pyrite-type O2Ru, rhodium substituting for ruthenium (Rh_Ru), 1 in 8 by PBEsol -> substitution energy E_sub 0.39 eV
Rh3In4 (R-3m) by PBEsol (remark: without LO-TO splitting) -> ω_max(Γ) 195 cm^-1
CaGe4Rh4Y (Cmmm), iridium substituting for rhodium (Ir_Rh), 1 in 12 by vdW-DF (remark: doubtful: it includes the strain energy of another functional's geometry) -> substitution energy E_sub 0.27 eV
Mn2AuN (R-3m), (11-20) surface, 8.6 Å film by PBEsol -> average nearest-neighbor distance 2.091 Å, separation of the film's two opposite outermost atomic planes 7.185 Å, smallest interatomic separation 1.841 Å
I6KMnSb (P312), neutral antimony on the iodine site (Sb_I), 27-atom cell by HSEsol (remark: doubtful) -> calculated widest DOS gap near the Fermi level EF 1.296 eV, calculated gap between the highest occupied and lowest unoccupied levels 1.296 eV, net magnetic moment of the simulation cell (spin only) 13 μB, highest spin magnetic moment among all atomic sites 4.508 μB
Ni3Sn2Zr2 (11-20) surface (R3m), 10.9 Å film by HISS (remark: doubtful: it includes the strain energy of another functional's geometry) -> surface energy 1.92 J/m^2
C2NZr3, (10-10)-oriented slab, about 8 Å thick ({211} on the underlying cubic axes) by HSE06 -> calculated energy band gap 0.00 eV
PdSr2 (I4/mcm) by PET-MAD-S 1.6 (machine-learned potential) -> bulk modulus B0 29 GPa
BaO (10-10) surface (P6_3/mmc), 7.8 Å film by rigid-ion Morse (force field) -> surface energy 0.46 J/m^2
Zr2Cu2GeSiP2 (P-4m2), neutral P-on-Cu antisite (site 2 of 2), 32-atom cell by MS-PBEl -> density of states N(E) averaged over approximately EF ± 0.4 eV 0.263 states/eV per atom
CuFrO (Cmcm) by r²SCAN+D4 -> conduction-band effective mass 0.55 m₀
Si2Te3, neutral Te-on-Si antisite (4-fold site) in a sheet, 30-atom cell by PBEsol (remark: doubtful) -> E_vac − EF 4.36 eV
Au4BiPd5 (110) surface (P4/mmm), 7.1 Å film by HISS (remark: doubtful: the cells may differ in a second way, such as a distortion that only some of them made, so their differences needn't come from the stated change) -> E_vac − EF 5.01 eV
Au4Mg6Sr (P-6m2), neutral vacancy on the magnesium sublattice (V_Mg) (12-fold site), 33-atom cell by PBEsol -> density of states N(E) averaged over approximately EF ± 0.4 eV 0.417 states/eV per atom
PdSe6WZr (Cm), 2D sheet, 2 layers by rVV10 -> cleaving energy 0.50 J/m^2
Ba6O2PbSc (Fm-3m) by MACE-MPA-0 (machine-learned potential) -> bulk modulus B0 27 GPa
Cu3RuY4 (110) surface (P4/mmm), 9.6 Å film by r2SCAN -> E_vac − EF 3.38 eV
C15 Cr2Zr by WC -> density of states N(E) averaged over approximately EF ± 0.4 eV 0.883 states/eV per atom
MgCd2ZnO4 (C2/m) by PBEsol -> calculated energy band gap 0.54 eV
Cu2Te (Cmcm), sheet, 2 layers by HSE06+D3(BJ) -> calculated energy band gap 0.00 eV [measured: bulk Cu2Te (phase not stated): optical gap 1.08 eV]
Nb5Ti (100) surface (Cmmm), 9.2 Å film by HSEsol (remark: doubtful: it includes the strain energy of another functional's geometry) -> surface energy 2.32 J/m^2
CaNiGa4 (Pmma), neutral Ga vacancy (next to 2 Ca, 8 Ga and 2 Ni), 24-atom cell by r2SCAN -> density of states N(E) averaged over approximately EF ± 0.4 eV 0.245 states/eV per atom
Cd3STe3Zn (R3m), neutral cadmium on the zinc site (Cd_Zn), 32-atom cell by r2SCAN -> calculated widest DOS gap near the Fermi level EF 0.735 eV, calculated gap between the highest occupied and lowest unoccupied levels 0.735 eV
Co4HfV (F-43m) by OFR2 -> density of states N(E) averaged over approximately EF ± 0.4 eV 1.325 states/eV per atom, spin polarization ratio near the Fermi energy 1.27 %, highest spin magnetic moment among all atomic sites 1.406 μB
CrNi3Te4 (P-43m), neutral Cr vacancy, 32-atom cell, from the pure elements by PBEsol -> defect formation energy 0.51 eV
palmierite-type K2Mo2O8Pb by HSE06 -> calculated energy band gap 4.64 eV
cubic Ba2CaO6W (110) surface, 5.9 Å film by HISS+SOC -> valence band maximum below the vacuum level 6.34 eV
tetragonal GeP (110) surface, 7.5 Å film by r2SCAN -> density of states N(E) averaged over approximately EF ± 0.2 eV 0.380 states/eV per atom
Ba2MgSr (P4mm) by r2SCAN -> E_form -0.01 eV per atom
LaNbSi3 (P63/mmc), neutral Nb interstitial, 30-atom cell by HISS+SOC -> density of states N(E) averaged over approximately EF ± 0.4 eV 0.310 states/eV per atom
N3ScW (P2_1/m) by PBEsol -> E_form -1.06 eV per atom
Cd3Hg2Mg2S8Zn (Pm) by r2SCAN -> E_form -0.87 eV per atom